{"formula": "PdSi", "sg": "Pnma", "case": "free-standing [001] NW (diameter 0.43 nm), 6 atoms per unit cell, composition Pd3Si3", "xc": "r2SCAN meta-GGA", "remark": "partly reconstructed from the ideal cut", "mean change in bond length on relaxing from the ideal cut [%]": -4.2, "largest distance between nuclei across the wire [Å]": 4.4}